Within r²SCAN's bands fitted to HSE06's (with spin-orbit coupling), Cd$_5$TeS$_4$ [I$\bar{4}$, tetragonal] (temperature: 600, bands: hse06, carriers: electrons, doping: 19) is found to have an electronic band gap used (HSE06 hybrid functional, spin-orbit effects included) of 1.75 eV.
Within r²SCAN's bands fitted to HSE06's (with spin-orbit coupling), Si$_2$BP [I$\bar{4}$2d, tetragonal] is found to have an electronic band gap used (HSE06 hybrid functional, spin-orbit effects included) of 0.93 eV.